First-principles data

C3PZr4 in No. 166, (11-20) surface, film 5.1 angstroms in thickness by vdW-DF-cx (remark: doubtful: it includes the strain energy of another functional's geometry) -> surface energy σ 3.18 J/m2
Ba2Pt3 in No. 64, (110) surface, film 7.3 angstroms in thickness by BEEF-vdW (remark: doubtful: it includes the strain energy of another functional's geometry) -> surface energy σ 0.85 J/m2
Fe2Ir3Zn in No. 123, (110) surface, film 7.6 angstroms in thickness by DFT-PBEsol -> surface energy σ 2.84 J/m2
GeMoRu in No. 187, (11-20) surface, film 8.4 angstroms in thickness by HSEsol+SOC (remark: doubtful: it includes the strain energy of another functional's geometry) -> surface energy σ 2.71 J/m2